| compound | functional | remark | E_seg relative to the most stable bulk Au site (negative = bound) [eV] |
|---|---|---|---|
| Cr diffusion along the Σ9 (221)[1-10] STGB in fcc Au | PBEsol | the same calculation in r2SCAN missed its lab check | 0.00 |